Relaxed structures from a DFT study of interstitial H in amorphous InGaZnO4

They can include metastable forms and reference structures, such as a clean host or a free molecule. Learned potentials proposed many of the starting structures, and made any amorphous part.

A periodic cell (24 Ga, 24 In, 96 O and 24 Zn atoms), relaxed in r2SCAN:
168
Lattice="12.9211 0 0 0 12.9211 0 0 0 12.9211" pbc="T T T"
Zn 12.072 5.17 0.088
O 8.696 8.708 0.135
O 9.113 11.534 0.102
O 3.721 12.263 0.121
Ga 9.01 6.861 0.153
O 8.424 3.713 0.25
O 2.997 6.702 0.399
Ga 10.015 0.143 0.482
In 3.788 4.641 0.474
O 11.661 9.779 0.755
O 1.342 11.244 0.936
O 5.868 7.689 0.953
O 5.919 4.704 1.134
Ga 4.075 8.168 1.08
O 6.492 1.493 1.165
O 9.6 1.652 1.431
O 0.603 2.39 1.438
O 3.558 2.398 1.352
In 12.182 7.881 1.401
In 7.942 10.234 1.433
Ga 12.553 11.155 1.494
O 11.496 12.7 1.489
Ga 7.943 2.529 1.622
O 0.104 5.935 1.556
O 8.397 6.276 1.787
Ga 6.553 6.269 1.932
In 11.524 2.525 2.001
O 4.13 9.762 1.996
In 3.057 11.492 2.079
Zn 1.811 6.675 2.214
Ga 2.053 3.041 2.306
O 2.767 4.748 2.302
Zn 4.971 1.403 2.428
O 0.944 8.499 2.583
O 11.095 4.375 2.812
O 3.758 7.288 2.855
O 9.575 10.503 2.911
O 6.667 10.827 2.851
Zn 9.787 5.749 3.033
O 10.802 7.531 3.024
O 3.745 0.097 3.221
O 8.083 3.097 3.335
O 12.441 10.944 3.334
Zn 12.606 5.23 3.608
In 10.799 12.29 3.633
O 4.891 2.769 3.784
O 6.341 5.976 3.778
Ga 9.927 8.93 3.795
O 11.415 1.577 3.869
Zn 3.484 5.732 3.937
O 8.905 0.31 3.972
In 3.833 9.063 3.973
Ga 0.7 9.703 3.953
O 1.818 2.78 4.111
O 8.063 8.367 4.073
O 2.352 10.619 4.052
O 1.306 6.044 4.25
Zn 9.525 2.171 4.318
In 6.48 3.938 4.304
Ga 6.992 9.858 4.315
O 8.999 5.537 4.829
Ga 7.656 6.774 4.906
Ga 3.469 2.942 4.953
O 0.922 0.176 5.089
In 2.917 12.616 5.097
In 0.06 2.222 5.194
O 5.399 9.602 5.224
Ga 7.728 12.715 5.201
O 3.905 4.683 5.446
O 5.992 0.16 5.509
O 12.182 4.268 5.469
O 0.301 8.718 5.525
O 10.363 9.397 5.506
Ga 1.411 7.253 5.591
O 3.114 7.916 5.571
O 7.687 10.866 5.741
O 11.168 12.253 5.715
O 3.583 1.526 6.115
O 9.633 2.774 6.143
O 6.47 3.486 6.297
In 10.238 4.768 6.388
In 9.692 11.102 6.545
Ga 12.797 12.542 6.509
O 6.977 6.833 6.583
In 5.53 11.225 6.684
O 3.463 11.501 6.767
O 8.591 0.013 6.913
In 5.729 1.652 6.995
In 11.667 8.6 6.953
O 12.862 1.394 7.149
O 1.794 3.581 7.142
Zn 0.247 4.752 7.084
O 10.626 6.813 7.069
Zn 3.952 8.492 7.156
In 3.19 5.16 7.342
O 1.338 6.429 7.288
Zn 6.789 5.059 7.375
Ga 9.101 1.7 7.48
O 0.373 11.174 7.598
Zn 2.458 1.901 7.78
Zn 6.704 8.175 7.866
O 8.749 5.05 8.047
O 4.341 6.766 7.991
O 5.467 9.582 8.084
O 10.668 10.178 8.099
Zn 2.208 11.142 8.237
O 5.835 12.61 8.242
O 11.663 4.243 8.253
Ga 9.336 6.784 8.419
O 7.559 2.008 8.506
O 4.442 2.053 8.573
Zn 12.088 2.335 8.612
O 2.879 9.245 8.732
O 10.338 1.476 8.803
O 8.368 8.308 8.79
Zn 1.605 7.733 8.865
O 2.273 0.366 8.997
O 12.714 8.433 8.962
Zn 7.426 0.147 9.23
O 6.164 4.867 9.184
O 3.276 4.467 9.372
In 12.354 10.542 9.444
Zn 7.952 3.772 9.538
Zn 9.361 9.777 9.494
In 4.347 0.172 9.644
Ga 4.466 9.513 9.727
Ga 11.061 4.816 9.896
O 10.361 6.522 9.926
O 8.939 11.832 9.867
In 4.585 6.283 10.009
Ga 10.282 0.244 10.123
In 4.975 3.349 10.108
O 11.991 12.559 10.082
Ga 0.824 0.365 10.21
O 0.393 2.391 10.163
O 1.264 11.206 10.273
In 1.508 4.385 10.431
O 2.342 6.707 10.396
O 9.7 3.772 10.527
O 5.394 8.153 10.546
O 4.168 11.149 10.53
O 10.843 9.559 10.759
O 12.574 5.271 10.941
In 11.823 7.612 10.88
O 6.527 12.831 11.073
O 6.842 3.124 11.203
O 4.442 1.593 11.26
Zn 7.875 11.502 11.513
O 4.92 4.956 11.642
O 9.904 1.063 11.76
O 1.177 0.595 12.008
O 7.614 6.317 11.967
Ga 2.107 7.618 11.978
In 2.277 10.94 12.009
Ga 9.768 2.942 12.147
Zn 6.645 8.217 12.107
Zn 6.303 1.487 12.172
O 2.176 3.567 12.219
O 0.372 8.027 12.243
Zn 5.262 11.484 12.216
Zn 0.316 2.421 12.326
O 3.2 9.086 12.329
Ga 6.84 4.655 12.357
Zn 10.198 9.86 12.532
O 6.678 10.269 12.457
In 2.948 1.373 12.641
O 11.48 3.285 12.834
O 10.828 6.766 12.792

A periodic cell (24 Ga, 1 H, 24 In, 96 O and 24 Zn atoms, charge +1), relaxed in r2SCAN:
169
Lattice="12.9211 0 0 0 12.9211 0 0 0 12.9211" pbc="T T T"
O 10.716 6.839 0.015
Zn 11.946 5.262 0.108
O 3.605 12.309 0.053
Ga 8.888 6.846 0.175
O 9.107 11.5 0.227
O 8.326 3.648 0.332
In 3.717 4.696 0.48
O 2.84 6.746 0.497
Ga 10.046 0.08 0.59
O 5.955 7.882 0.639
Ga 4.114 8.162 0.809
O 1.242 11.216 0.822
O 5.813 4.861 1.129
O 11.388 9.722 1.057
O 6.459 1.461 1.17
O 3.483 2.465 1.304
In 7.371 9.732 1.291
O 0.562 2.569 1.411
O 9.647 1.622 1.49
In 12.11 7.841 1.502
Ga 12.5 11.07 1.495
O 11.559 12.686 1.604
Ga 7.956 2.4 1.679
O 12.815 5.832 1.707
O 3.676 9.681 1.695
O 8.145 6.526 1.869
In 11.512 2.649 1.992
Ga 6.237 6.461 2.018
In 2.912 11.553 2.014
Ga 2.022 3.159 2.309
Zn 1.662 6.497 2.346
Zn 4.898 1.476 2.365
O 2.83 4.847 2.4
O 4.524 7.249 2.612
O 0.93 8.41 2.625
O 6.088 10.028 2.891
O 10.666 4.284 3.037
O 8.757 10.014 2.973
O 3.713 0.119 3.127
Zn 9.44 5.798 3.108
O 10.749 7.351 3.19
O 12.582 10.945 3.36
H 9.003 11.569 3.401
O 8.074 2.713 3.469
O 4.949 2.799 3.748
Zn 12.224 5.397 3.71
In 4.163 9.15 3.684
Zn 3.935 5.931 3.946
O 6.246 5.855 3.927
Ga 9.804 8.753 3.882
O 9.171 12.463 3.851
In 11.5 12.664 3.869
O 11.574 1.826 3.957
Ga 0.847 9.675 3.965
O 2.498 10.604 4.012
O 1.882 2.724 4.075
O 1.046 6.033 4.235
Zn 9.85 2.913 4.311
Ga 7.15 9.694 4.336
In 6.615 3.83 4.361
O 8.134 8.154 4.609
Ga 3.529 2.993 4.891
O 8.727 5.323 4.964
In 2.9 12.698 5.008
O 0.854 0.213 5.107
O 3.311 7.645 5.101
Ga 7.818 12.716 5.126
Ga 7.43 6.621 5.2
O 5.457 9.4 5.35
O 10.586 9.533 5.34
O 6.079 0.172 5.405
In 0.239 2.459 5.373
O 3.877 4.716 5.437
O 12.019 4.359 5.494
Ga 1.53 7.24 5.467
O 0.521 8.793 5.611
O 7.697 10.866 5.694
O 11.264 12.405 5.9
O 3.56 1.567 6.072
O 9.62 2.836 6.203
O 6.414 3.448 6.351
In 9.765 11.121 6.451
In 10.127 4.831 6.581
Zn 4.691 7.975 6.569
In 5.605 11.176 6.653
O 3.549 11.622 6.658
Ga 12.891 12.64 6.69
O 8.669 0.062 6.754
O 6.527 6.884 6.784
O 1.608 3.575 6.939
In 11.714 8.588 6.903
In 5.687 1.597 6.972
Zn 0.108 4.914 7.081
O 10.463 6.924 7.076
O 1.289 6.464 7.181
O 0.079 1.469 7.284
In 3.053 5.103 7.278
Zn 6.662 4.998 7.445
Ga 9.078 1.703 7.483
O 0.451 11.175 7.639
Zn 2.285 10.742 7.734
Zn 2.371 1.958 7.767
O 3.939 6.858 7.968
O 10.657 10.151 8.046
O 8.583 5.154 8.133
O 5.497 9.615 8.065
O 11.558 4.348 8.233
O 5.818 12.639 8.206
Zn 6.683 8.135 8.387
O 7.556 2.007 8.532
O 4.369 2.059 8.529
Zn 12.034 2.395 8.631
Ga 9.374 6.795 8.607
Zn 1.685 7.714 8.73
O 10.318 1.489 8.806
O 2.759 9.295 8.843
O 12.717 8.393 8.927
O 2.148 0.525 9.114
O 8.425 8.307 9.053
O 5.975 4.899 9.197
Zn 7.348 0.192 9.315
O 3.122 4.41 9.285
In 12.366 10.46 9.428
In 4.202 0.168 9.539
Zn 9.384 9.898 9.529
Zn 7.954 3.78 9.598
Ga 4.412 9.532 9.6
In 4.44 6.268 9.933
O 8.913 11.874 9.905
O 11.958 12.537 9.91
O 10.43 6.399 10.012
Ga 10.274 0.265 10.147
In 4.857 3.347 10.105
Ga 11.246 4.669 10.066
O 5.518 8.092 10.216
Ga 0.813 0.033 10.29
O 12.758 3.148 10.288
O 2.253 6.678 10.409
In 1.449 4.598 10.498
O 1.109 11.129 10.536
O 4.149 11.168 10.473
O 9.698 3.751 10.575
O 10.86 9.599 10.822
In 11.787 7.644 10.927
O 6.565 12.904 11.13
O 4.384 1.571 11.232
O 6.763 3.18 11.199
O 12.584 5.575 11.151
O 4.796 4.998 11.62
Zn 7.913 11.607 11.655
O 9.966 1.031 11.832
Zn 6.747 8.105 11.751
O 0.979 0.887 11.891
O 7.645 6.195 11.886
Ga 1.972 7.579 11.994
O 3.314 8.894 12
In 2.395 10.744 12.023
Zn 5.226 11.675 12.107
Zn 6.235 1.56 12.181
Ga 9.685 2.915 12.189
O 2.141 3.65 12.205
Zn 0.173 2.629 12.258
Ga 6.755 4.66 12.404
O 0.308 8.159 12.356
O 6.559 10.364 12.37
In 2.821 1.455 12.57
Zn 10.104 9.851 12.6
O 8.544 8.661 12.772
O 11.341 3.402 12.913

A periodic cell (24 Ga, 1 H, 24 In, 96 O and 24 Zn atoms, charge +1), relaxed in HSE06:
169
Lattice="12.9211 0 0 0 12.9211 0 0 0 12.9211" pbc="T T T"
O 10.702 6.85 0.016
Zn 11.933 5.28 0.103
O 3.598 12.301 0.052
Ga 8.877 6.857 0.185
O 9.143 11.518 0.206
O 8.32 3.626 0.311
In 3.707 4.705 0.47
O 2.844 6.751 0.497
Ga 10.067 0.093 0.58
O 5.943 7.883 0.653
Ga 4.107 8.162 0.829
O 1.251 11.219 0.834
O 11.412 9.724 1.042
O 5.795 4.868 1.105
O 6.46 1.471 1.17
O 3.466 2.446 1.3
In 7.347 9.719 1.307
O 0.548 2.582 1.418
O 9.655 1.621 1.496
In 12.093 7.846 1.509
Ga 12.509 11.07 1.502
O 11.564 12.681 1.603
Ga 7.963 2.398 1.673
O 12.795 5.848 1.708
O 3.673 9.669 1.726
O 8.134 6.502 1.865
In 11.508 2.66 1.995
Ga 6.231 6.446 2.023
In 2.917 11.537 2.019
Ga 2.02 3.153 2.303
Zn 1.642 6.499 2.333
Zn 4.889 1.472 2.364
O 2.818 4.841 2.378
O 4.533 7.24 2.63
O 0.901 8.414 2.63
O 6.08 10.017 2.904
O 10.675 4.283 3.037
O 8.739 10.018 2.974
O 3.721 0.09 3.131
Zn 9.444 5.802 3.115
O 10.724 7.373 3.172
O 12.579 10.958 3.364
H 8.985 11.563 3.402
O 8.072 2.751 3.453
O 4.925 2.796 3.749
Zn 12.237 5.387 3.713
In 4.159 9.145 3.701
O 9.157 12.453 3.848
In 11.472 12.665 3.844
O 11.573 1.817 3.949
O 6.264 5.821 3.926
Zn 3.909 5.919 3.945
Ga 9.777 8.756 3.882
Ga 0.836 9.679 3.965
O 2.489 10.594 4.012
O 1.874 2.735 4.072
O 1.055 6.041 4.232
Zn 9.849 2.928 4.316
Ga 7.134 9.694 4.349
In 6.588 3.803 4.359
O 8.107 8.149 4.589
Ga 3.512 2.993 4.901
O 8.763 5.347 4.982
In 2.911 12.697 5.005
O 0.886 0.226 5.121
O 3.303 7.647 5.1
Ga 7.827 12.699 5.143
Ga 7.435 6.607 5.192
O 6.1 0.172 5.435
In 0.237 2.446 5.363
O 3.863 4.712 5.447
O 5.444 9.411 5.359
O 10.559 9.505 5.353
O 12.022 4.341 5.49
Ga 1.524 7.245 5.468
O 0.503 8.788 5.608
O 7.7 10.859 5.703
O 11.287 12.364 5.862
O 3.571 1.565 6.071
O 9.616 2.842 6.211
O 6.41 3.439 6.345
In 9.782 11.111 6.441
In 10.134 4.829 6.591
Zn 4.693 7.957 6.559
O 3.557 11.614 6.635
O 8.711 0.048 6.745
In 5.602 11.179 6.662
Ga 12.893 12.645 6.674
O 6.531 6.879 6.773
O 1.619 3.567 6.933
In 11.706 8.582 6.907
In 5.686 1.599 6.979
Zn 0.117 4.899 7.067
O 10.487 6.912 7.092
O 1.292 6.46 7.175
O 0.047 1.474 7.262
In 3.043 5.104 7.284
Zn 6.668 4.994 7.447
Ga 9.095 1.69 7.481
Zn 2.284 10.749 7.72
O 0.457 11.206 7.656
Zn 2.388 1.957 7.766
O 3.938 6.846 7.965
O 10.67 10.157 8.037
O 8.589 5.154 8.139
O 5.529 9.63 8.073
O 11.565 4.354 8.231
O 5.805 12.645 8.211
Zn 6.697 8.138 8.379
O 7.574 1.992 8.523
O 4.381 2.061 8.536
Zn 12.032 2.403 8.629
Ga 9.387 6.787 8.611
Zn 1.689 7.719 8.732
O 10.324 1.477 8.81
O 2.78 9.296 8.815
O 12.721 8.408 8.922
O 8.441 8.302 9.036
O 2.158 0.525 9.117
O 5.947 4.902 9.184
Zn 7.344 0.181 9.318
O 3.102 4.409 9.284
In 12.372 10.463 9.427
In 4.204 0.18 9.547
Zn 9.402 9.896 9.521
Zn 7.97 3.761 9.595
Ga 4.422 9.543 9.581
In 4.437 6.272 9.924
O 8.915 11.877 9.915
O 11.963 12.528 9.93
O 10.451 6.402 10.009
In 4.845 3.361 10.102
Ga 11.262 4.673 10.062
Ga 10.281 0.258 10.152
O 5.503 8.097 10.217
Ga 0.821 0.025 10.287
O 12.771 3.164 10.283
O 2.262 6.685 10.415
In 1.456 4.606 10.515
O 1.111 11.126 10.543
O 4.152 11.174 10.46
O 9.716 3.755 10.573
O 10.868 9.592 10.819
In 11.793 7.647 10.925
O 12.591 5.578 11.148
O 6.563 12.913 11.138
O 4.378 1.582 11.227
O 6.747 3.199 11.187
O 4.776 5.004 11.607
Zn 7.911 11.628 11.678
O 9.984 1.044 11.83
Zn 6.727 8.101 11.766
O 0.999 0.896 11.875
O 7.638 6.203 11.898
Ga 1.976 7.586 11.998
O 3.294 8.913 12.035
In 2.388 10.755 12.031
Zn 5.223 11.671 12.094
Zn 6.236 1.577 12.177
Ga 9.699 2.923 12.183
O 2.144 3.657 12.211
Zn 0.178 2.631 12.259
O 0.305 8.136 12.349
Ga 6.749 4.666 12.396
O 6.565 10.381 12.402
In 2.829 1.45 12.565
Zn 10.105 9.848 12.607
O 8.533 8.668 12.799
O 11.343 3.41 12.919

A periodic cell (24 Ga, 1 H, 24 In, 96 O and 24 Zn atoms, charge +1), relaxed in r2SCAN:
169
Lattice="12.9211 0 0 0 12.9211 0 0 0 12.9211" pbc="T T T"
O 8.706 8.663 0.014
Zn 12.076 5.148 0.083
Ga 9.018 6.812 0.102
O 9.126 11.512 0.093
O 3.704 12.263 0.133
O 8.409 3.688 0.257
O 3.025 6.719 0.412
Ga 10.008 0.136 0.486
In 3.769 4.648 0.476
O 11.623 9.763 0.776
O 5.904 7.736 0.974
O 1.325 11.232 0.96
O 5.906 4.707 1.133
Ga 4.096 8.206 1.107
O 6.477 1.459 1.182
In 7.986 10.12 1.344
O 0.571 2.39 1.445
O 3.529 2.399 1.363
In 12.179 7.862 1.38
O 9.571 1.61 1.481
Ga 12.534 11.131 1.506
O 11.48 12.68 1.506
Ga 7.923 2.512 1.627
O 0.105 5.92 1.551
O 8.401 6.29 1.759
Ga 6.558 6.269 1.914
In 11.491 2.535 2.002
O 4.252 9.807 2.048
In 3.055 11.478 2.079
Zn 1.807 6.682 2.203
Ga 2.022 3.055 2.305
O 2.754 4.756 2.304
Zn 4.937 1.419 2.434
O 0.932 8.502 2.565
O 11.083 4.38 2.818
O 3.74 7.321 2.861
O 9.471 10.471 2.878
O 6.8 11.057 2.861
Zn 9.775 5.75 3.016
O 10.79 7.531 3.002
H 7.365 11.841 3.015
O 3.765 0.069 3.235
O 8.048 3.085 3.342
O 12.357 10.893 3.343
Zn 12.601 5.235 3.606
In 10.792 12.324 3.632
O 4.859 2.778 3.791
O 6.32 5.981 3.754
Ga 9.922 8.922 3.769
O 11.361 1.58 3.874
Zn 3.476 5.745 3.93
Ga 0.664 9.687 3.946
O 8.823 0.244 3.986
O 7.993 8.403 3.99
In 3.793 9.08 3.993
O 2.307 10.62 4.032
O 1.784 2.786 4.11
O 1.3 6.056 4.246
Zn 9.477 2.158 4.309
In 6.447 3.947 4.305
Ga 7.037 9.916 4.366
O 8.977 5.581 4.811
Ga 7.617 6.798 4.875
Ga 3.433 2.954 4.955
O 0.873 0.18 5.059
O 5.397 9.742 5.131
In 2.871 12.632 5.084
In 0.026 2.234 5.194
O 3.871 4.694 5.446
Ga 7.768 12.793 5.385
O 12.154 4.274 5.467
O 0.288 8.707 5.52
O 10.324 9.368 5.488
O 6.013 0.206 5.556
Ga 1.41 7.251 5.597
O 3.113 7.931 5.588
O 11.144 12.257 5.706
O 7.706 10.902 5.777
O 3.552 1.533 6.113
O 9.587 2.766 6.138
O 6.435 3.529 6.304
In 10.201 4.772 6.368
O 6.93 6.881 6.546
Ga 12.779 12.545 6.502
In 9.715 11.078 6.555
In 5.474 11.262 6.693
O 3.417 11.506 6.747
In 11.66 8.573 6.941
O 8.647 0.01 7.032
In 5.693 1.706 7.018
O 12.84 1.392 7.143
Zn 0.218 4.762 7.085
O 10.616 6.8 7.067
O 1.76 3.581 7.156
Zn 3.915 8.472 7.195
O 1.33 6.43 7.291
In 3.168 5.149 7.353
Zn 6.747 5.113 7.374
Ga 9.104 1.747 7.536
O 0.355 11.175 7.585
Zn 2.423 1.895 7.779
Zn 6.705 8.199 7.864
O 8.714 5.069 8.026
O 4.334 6.75 7.998
O 5.439 9.587 8.054
O 10.671 10.141 8.092
O 11.635 4.235 8.247
Zn 2.187 11.149 8.237
O 5.809 12.62 8.257
Ga 9.33 6.785 8.419
O 7.531 2.02 8.513
O 4.398 2.063 8.586
Zn 12.093 2.338 8.618
O 2.865 9.257 8.745
O 8.359 8.31 8.791
O 10.334 1.515 8.855
Zn 1.602 7.727 8.879
O 2.251 0.355 8.994
O 12.715 8.419 8.95
Zn 7.416 0.141 9.225
O 6.143 4.868 9.188
O 3.252 4.476 9.387
In 12.356 10.527 9.432
Zn 7.914 3.801 9.536
Zn 9.357 9.774 9.496
In 4.321 0.178 9.656
Ga 4.461 9.53 9.719
Ga 11.041 4.813 9.888
O 10.35 6.523 9.926
O 8.933 11.821 9.878
In 4.565 6.289 10.021
Ga 10.274 0.236 10.133
In 4.949 3.351 10.12
O 11.977 12.543 10.077
Ga 0.807 0.352 10.214
O 0.384 2.375 10.176
O 1.255 11.197 10.274
In 1.488 4.359 10.436
O 2.358 6.741 10.417
O 9.661 3.796 10.527
O 5.387 8.169 10.541
O 4.164 11.15 10.545
O 10.861 9.539 10.731
O 12.564 5.262 10.929
In 11.844 7.589 10.864
O 6.515 12.822 11.082
O 6.817 3.11 11.208
O 4.425 1.589 11.271
Zn 7.865 11.518 11.527
O 4.903 4.955 11.647
O 9.888 1.057 11.772
O 7.594 6.285 11.949
O 1.166 0.572 12.014
Ga 2.12 7.639 12.005
In 2.253 10.956 12.021
Ga 9.745 2.941 12.126
Zn 6.641 8.182 12.08
Zn 6.282 1.479 12.183
O 2.156 3.56 12.232
O 0.374 8.031 12.245
Zn 5.25 11.488 12.227
Zn 0.292 2.398 12.335
Ga 6.818 4.633 12.358
O 3.195 9.116 12.407
Zn 10.229 9.859 12.481
O 6.672 10.276 12.519
In 2.928 1.374 12.65
O 11.452 3.271 12.831
O 10.837 6.737 12.775

A periodic cell (24 Ga, 1 H, 24 In, 96 O and 24 Zn atoms, charge +1), relaxed in HSE06:
169
Lattice="12.9211 0 0 0 12.9211 0 0 0 12.9211" pbc="T T T"
Ga 9.03 6.817 0.112
O 8.729 8.669 0.051
O 9.163 11.509 0.08
O 3.727 12.271 0.144
O 8.421 3.678 0.255
O 3.027 6.719 0.41
Ga 10.04 0.136 0.467
In 3.76 4.656 0.459
O 11.698 9.737 0.72
O 5.885 7.716 0.988
O 1.349 11.248 1.002
Ga 4.089 8.209 1.147
O 6.466 1.475 1.185
O 5.911 4.695 1.157
O 3.503 2.415 1.344
In 8.011 10.15 1.339
In 12.166 7.829 1.359
O 9.577 1.602 1.462
O 0.535 2.406 1.458
O 0.079 5.885 1.542
Ga 12.552 11.106 1.509
O 11.479 12.638 1.5
Ga 7.926 2.502 1.611
O 8.399 6.285 1.761
Ga 6.556 6.258 1.921
In 11.455 2.598 1.974
O 4.286 9.804 2.1
In 3.096 11.468 2.083
Zn 1.792 6.681 2.163
Ga 1.999 3.062 2.286
O 2.738 4.754 2.287
Zn 4.919 1.464 2.429
O 0.902 8.484 2.543
O 11.057 4.361 2.917
O 3.711 7.316 2.887
O 9.501 10.47 2.85
O 6.852 11.063 2.876
Zn 9.768 5.763 3.024
O 10.778 7.54 2.983
H 7.439 11.824 3.049
O 3.762 0.085 3.231
O 8.038 3.049 3.335
O 12.339 10.86 3.338
Zn 12.6 5.241 3.602
In 10.786 12.3 3.602
O 11.334 1.56 3.811
O 4.849 2.837 3.8
O 6.34 5.963 3.768
Ga 9.918 8.928 3.756
Ga 0.663 9.668 3.924
O 8.812 0.207 3.99
Zn 3.364 5.746 3.982
O 7.993 8.414 4.005
In 3.784 9.076 4.013
O 2.301 10.604 4.018
O 1.76 2.786 4.095
O 1.268 6.091 4.244
Zn 9.467 2.119 4.296
In 6.489 3.941 4.307
Ga 7.019 9.914 4.376
O 8.977 5.581 4.827
Ga 3.42 2.954 4.931
Ga 7.622 6.803 4.881
O 0.841 0.148 4.977
In 2.841 12.656 5.047
In 12.896 2.184 5.086
O 5.381 9.773 5.136
Ga 7.743 12.797 5.389
O 12.202 4.215 5.497
O 0.287 8.71 5.517
O 10.319 9.386 5.471
O 6.006 0.269 5.603
O 3.592 4.673 5.562
Ga 1.412 7.259 5.615
O 3.113 7.926 5.593
O 11.143 12.289 5.687
O 7.694 10.915 5.772
O 3.421 1.585 6.136
O 9.557 2.748 6.123
O 6.329 3.592 6.306
In 10.194 4.74 6.361
O 6.924 6.927 6.536
In 9.721 11.097 6.527
Ga 12.792 12.543 6.456
In 5.455 11.297 6.694
O 3.421 11.583 6.698
In 11.645 8.575 6.911
O 10.661 6.779 7.045
O 8.643 12.919 7.014
O 0.063 1.415 7.077
In 5.679 1.755 7.065
Zn 0.166 4.794 7.125
Zn 3.989 8.428 7.182
O 1.327 6.436 7.294
Zn 6.709 5.174 7.393
Ga 9.096 1.724 7.527
In 3.131 5.161 7.512
O 0.358 11.223 7.589
Zn 2.278 1.846 7.754
O 1.579 3.689 7.938
Zn 6.775 8.248 7.871
O 8.71 5.084 7.988
O 4.399 6.73 8.003
O 5.485 9.619 8.036
O 10.683 10.155 8.052
O 11.548 4.176 8.21
Zn 2.201 11.176 8.188
O 5.772 12.65 8.27
Ga 9.378 6.764 8.403
O 7.531 2.019 8.498
Zn 12.089 2.293 8.54
O 4.364 2.114 8.597
O 2.912 9.332 8.646
O 10.357 1.435 8.796
O 8.428 8.294 8.778
Zn 1.628 7.817 8.867
O 12.715 8.433 8.918
O 2.233 0.312 9.02
Zn 7.385 0.141 9.243
O 6.194 4.889 9.226
In 12.361 10.51 9.411
Zn 7.925 3.828 9.532
O 3.36 4.608 9.547
Zn 9.384 9.792 9.471
In 4.282 0.211 9.646
Ga 4.475 9.561 9.679
Ga 11.069 4.766 9.877
O 10.413 6.485 9.895
O 8.92 11.816 9.87
Ga 10.274 0.214 10.126
In 4.981 3.385 10.139
In 4.607 6.348 10.068
O 11.947 12.465 10.113
O 0.272 2.19 10.181
In 1.464 4.025 10.19
Ga 0.78 0.26 10.255
O 1.231 11.152 10.324
O 2.538 7.024 10.364
O 9.671 3.771 10.508
O 5.428 8.237 10.534
O 4.165 11.168 10.531
O 10.869 9.516 10.714
O 12.647 5.13 10.838
In 11.85 7.594 10.829
O 6.54 12.824 11.104
O 6.824 3.121 11.224
O 4.442 1.591 11.255
Zn 7.882 11.526 11.542
O 4.947 4.984 11.694
O 9.904 1.056 11.757
O 1.205 0.517 12.036
O 7.603 6.294 11.974
Ga 2.154 7.674 12.002
Ga 9.752 2.942 12.116
O 2.129 3.463 12.121
Zn 6.642 8.2 12.112
In 2.256 10.991 12.058
Zn 6.288 1.489 12.18
O 0.375 7.89 12.224
Zn 5.259 11.49 12.197
Zn 0.295 2.359 12.35
Ga 6.819 4.644 12.379
O 3.164 9.159 12.518
Zn 10.257 9.844 12.48
O 6.691 10.29 12.547
In 2.946 1.379 12.624
O 10.841 6.723 12.74
O 11.452 3.284 12.822
Zn 12.183 5.17 12.874
